First-principles data

When the initial uptake of MoO2Cl2 after the inhibitor (dimethylamino)trimethylsilane (100 Pa; a layer with a one-molecule gap in each cell wherever it stays) on bare tungsten(110) versus amorphous HfO2, OH coverage 6.7 nm⁻² (precursor pressure at the surface 10 Pa) is calculated with transition-state theory on optB88-vdW//r2SCAN+rVV10 (no better than guessing on published processes) (remark: r2SCAN+rVV10 missed its lab check on sticking probabilities; first steps on ideal surfaces, not a film's selectivity; one patch of a glass that a learned potential made; this approach missed its lab check on selectivity; uptake on W(110) may be too high), the log10 of the uptake rate on W(110) over that on HfO2 (250 °C) is 0.0.